compound & space group & case & theory & remark & E$_{surf}$ [J/m²] \\
\hline
ZrRhGa & #189 & (10$\bar{1}$0)-oriented surface, film thickness 6.2 Å & HSE12s & doubtful: it includes the strain energy of another functional's geometry & 2.2 \\
Mg$_{3}$PtAu$_{2}$ & #123 & (101)-oriented surface, film thickness 9.1 Å & r2SCAN+SOC & doubtful: it includes the strain energy of another functional's geometry & 1.3 \\
HfZrMoZn & P4mm & (110) surface, 11.9 Å film & WC & doubtful: it includes the strain energy of another functional's geometry & 2.0 \\
TaNbN & #11 & (001)-oriented surface, film thickness 10.8 Å & vdW-DF3-opt1 & - & 3.2 \\
PtPd3Ni4 & I4/mmm & (100) surface, 9.4 Å film & DFT (PBEsol) & - & 2.2 \\
SrNi4Ga2 & I4/mcm & (101) surface, 5.2 Å film & DFT (r2SCAN) & - & 1.2 \\
Pb3Sn3S2Se4 & P-3m1 & (10-10) surface, 3.6 Å film & DFT (PBEsol) & - & 0.5 \\
CaAg$_{2}$GeSi & #107 & (100)-oriented surface, film thickness 4.3 Å & DFT (LDA) & doubtful: it includes the strain energy of another functional's geometry & 1.1 \\
AuAl & P63/mcm & (0001) surface, 9.5 Å film & HSEsol & doubtful: it includes the strain energy of another functional's geometry & 1.1 \\
RhPt$_{2}$Pd$_{8}$ & #12 & (001)-oriented surface, film thickness 5.9 Å & PET-OMat-S (machine-learned potential) & - & 1.8 \\
GeTe$_{2}$ & #122 & (110)-oriented surface, film thickness 6.2 Å & BEEF-vdW & doubtful: it includes the strain energy of another functional's geometry & 0.2 \\
NbRhAs2 & Pnma & (001) surface, 12.7 Å film & hybrid DFT (HSE06) & doubtful: it includes the strain energy of another functional's geometry & 2.0 \\
TaMo$_{6}$ & #166 & (0001)-oriented surface, film thickness 19.1 Å & DFT (PBEsol) & - & 3.5 \\
LaCo$_{2}$As$_{2}$ & #139 & (101)-oriented surface, film thickness 11.2 Å & WC & doubtful: it includes the strain energy of another functional's geometry & 1.3 \\
Rh$_{2}$B & #58 & (001)-oriented surface, film thickness 6.3 Å & hybrid DFT (HSE06) & doubtful: it includes the strain energy of another functional's geometry & 2.7 \\
CoNbGe2 & P4/nmm & (100) surface, 12.9 Å film & hybrid DFT (HSE06) & doubtful: it includes the strain energy of another functional's geometry & 2.0 \\